F on O's site in amorphous In-Ga oxide (In:Ga = 2:1), mean over sites / r2SCAN (remark: a learned potential made the glass; not checked against measurements; some of its traps are shallow in r2SCAN, and may ionise in a larger cell) / transition level below conduction band (+1/-1) -1.33 eV